Calculated properties

With RPBE, we obtain for an isolated Ru adatom at the A-type step (square microfacet) of Ru(0001), with every third edge site occupied by Co (remark: functionals disagree on its spin; the added element's arrangement is assumed) an energy at the step's foot relative to the terrace of -0.900 eV.

With RPBE, we obtain for a single Cr atom adsorbed at an A-type, square-microfaceted step of Al(111) an energy at the step's foot relative to the terrace of -0.882 eV.

With r2SCAN+rVV10, we obtain for Ir/Pd(111) (single adatom, B step, triangular microfacet) (remark: the adatom is metastable, as it's lower once it enters or rearranges the surface; the slab's magnetism may be an artefact) an energy at the step's foot relative to the terrace of -1.296 eV.

With GGA-PBEsol, we obtain for Sb/Rh(111) (single adatom, B step, triangular microfacet) an energy at the step's foot relative to the terrace of -0.781 eV.